DFT results

ordered AlP0.6As0.4 [Cm], (010) surface plane, 7.8 Å thick film
functional: r2SCAN+D3(BJ)
electron affinity: 4.24 eV

ordered HgSe0.6Te0.4 [Imm2], (100) surface plane, 8.9 Å thick film
functional: DFT-LDA
remark: doubtful: the cells may differ in a second way, such as a distortion that only some of them made, so their differences needn't come from the stated change
electron affinity: 4.59 eV

SrCF [C2/m], (010) surface plane, 8.1 Å thick film
functional: HSEsol
electron affinity: 0.95 eV

SnPbSe2 [P4/nmm], (100) surface plane, 8.5 Å thick film
functional: mBEEF
electron affinity: 3.74 eV

Ge5Si4C [R3m], (11-20) surface plane, 3.8 Å thick film
functional: GGA-PBEsol
electron affinity: 4.47 eV

Sn2SrBa2Sb4 [C2/m], (010) surface plane, 10.7 Å thick film
functional: HSE06 hybrid DFT
remark: doubtful: this k-mesh is coarse for a metal
electron affinity: 3.02 eV

ordered AgGaS0.5Se1.5 [C2], (100) surface plane, 5.4 Å thick film
functional: rev-vdW-DF2
electron affinity: 4.46 eV

Pt3SnS8, sheet
functional: vdW-DF-cx
electron affinity: 4.77 eV

HgSr2AsSb [Cmc21], (110) surface plane, 8.8 Å thick film
functional: BLYP+D3
electron affinity: 1.35 eV

ordered MoS1.25Se0.5Te0.25 [Pm], sheet, 2-layer
functional: HISS
remark: doubtful
electron affinity: 3.67 eV

LiInI4O12, sheet
functional: r2SCAN meta-GGA
electron affinity: 3.49 eV

C3NH5Br, sheet
functional: SCAN
electron affinity: 2.79 eV